First-principles data

We ran rev-vdW-DF2 on the reaction N(CH3)2* → CH3NCH2* + H* on Si-terminated MnP-type RhSi(011) (axes b < a < c) precovered with 12.6 Si per nm² (1.58 nm² cell) (remark: this method missed its lab check on clean surfaces' barriers; the surface itself rearranges; the search may have missed a lower arrangement of the layer; the barrier may be too low, as DFT didn't follow the whole path) and found that its activation energy from the adsorbed reactant is 1.06 eV, its E_TS − E(separately adsorbed products) is 1.36 eV and its transition-state destabilisation relative to the clean surface, both energies referenced to the gas (positive = less stable) is 0.32 eV.
We ran r2SCAN+rVV10//rev-vdW-DF2 on F–H bond scission in adsorbed HF on Rh(111) with a F precoverage of 11.9 × 10^14 cm⁻² (1.01 nm² surface supercell) (remark: the same calculation in rev-vdW-DF2 missed its lab check on clean surfaces' barriers; an adsorbed state may be short-lived; the barrier may be too high, as the path starts above the reactants' lowest state; a lower path, on which other bonds change too, may exist; only an estimate, as no saddle converged; the slab's lower magnetic state isn't used) and found that its activation energy from the adsorbed reactant is 2.46 eV.
We ran optB88-vdW//rev-vdW-DF2 on the surface reaction CH₃NC(CH₃)NCH₂(a) → CH₃NC(CH₃)N(a) + CH₂(a) on (Sc,Si)-terminated ScSi(010) in the c < a < b axis convention (remark: the same calculation in rev-vdW-DF2 missed its lab check) and found that its activation energy from the adsorbed reactant is 1.22 eV and its energy of the activated complex relative to the reactant in the gas phase is -2.22 eV.
We ran RPBE//rev-vdW-DF2 on Cp abstraction from adsorbed AlCpCl2, giving adsorbed AlCl₂ and adsorbed Cp, on Al/Co-terminated CoAl(110) (remark: an adsorbate's ring lies on the surface, and has nearly left its metal; may include the slab's own magnetism) and found that its activation energy from the adsorbed reactant is 0.42 eV.
When the reaction NiCl* → Ni* + Cl* on Al-terminated Ni2Al3(10-11) is calculated with r2SCAN+rVV10//rev-vdW-DF2 (remark: the same calculation in rev-vdW-DF2 missed its lab check), the activation energy from the adsorbed reactant is 0.45 eV.
We ran rev-vdW-DF2 on Al(C₂H₅)Cl₂(ads) → Al(C₂H₅)Cl(ads) + Cl(ads) on Al-terminated D023-ZrAl₃(110) (remark: this method missed its lab check) and found that its activation energy from the adsorbed reactant is 0.12 eV and its energy of the activated complex relative to the reactant in the gas phase is -1.89 eV.
When scission of SiH₃N(CH₃)₂* into N(CH₃)₂* and SiH₃* on Si-terminated MoSi₂ (112) in its tetragonal form, precovered with 1.8 C₆H₆ per nm² (1.65 nm² surface supercell) is calculated with RPBE//rev-vdW-DF2 (remark: an adsorbed state may be short-lived; the barrier may be too high, as the path starts above the reactants' lowest state; the surface itself rearranges; the reactant is unbound in this method, so this means little), the activation energy from the adsorbed reactant is 1.17 eV.
When the decomposition CH₃OH* → CH₃* + OH* at 2.3 (Cp) nm⁻² precoverage on Mo(110) (1.75 nm² surface supercell) is calculated with optB88-vdW//rev-vdW-DF2 (remark: the same calculation in rev-vdW-DF2 missed its lab check on clean surfaces' barriers), the activation energy from the adsorbed reactant is 0.93 eV and the E_TS − E(separately adsorbed products) is 2.80 eV.
When the reaction Hf(NH3)Br* → Hf(NH3)* + Br* on Hf/N-terminated HfN(100) is calculated with rev-vdW-DF2 (remark: this method missed its lab check; the top lies below the separated reactants or products), the activation energy from the adsorbed reactant is 0.51 eV.
When surface decomposition of MoOI* to MoO* + I* on the Si termination of Mo₅Si₃(110) is calculated with optB88-vdW//rev-vdW-DF2 (remark: the same calculation in rev-vdW-DF2 missed its lab check), the activation energy from the adsorbed reactant is 1.52 eV.
When I elimination from adsorbed SiH₂I₂ to adsorbed SiH₂I on Si-terminated CoSi₂(111) already carrying 6.3 I/nm² (1.12 nm² surface supercell) is calculated with RPBE//rev-vdW-DF2 (remark: the layer has a lower arrangement that the search missed; a lower path may have been missed; the reactant is unbound in this method, so this means little), the activation energy from the adsorbed reactant is 1.83 eV.
We ran optB88-vdW//rev-vdW-DF2 on Ir(c-CCH₂CH₂CHCHCH₂CH₂CH)* → Ir* + c-CCH₂CH₂CHCHCH₂CH₂CH* on Ir(100) (remark: the same calculation in rev-vdW-DF2 missed its lab check; a much lower path may exist; an earlier saddle may be higher; further bonds break past the saddle) and found that its activation energy from the adsorbed reactant is 1.26 eV.